Computed values

Si: silicon with 2 Si removed, in charge state +1, structure 0b5662 / r²SCAN / energy from the start -1.66 eV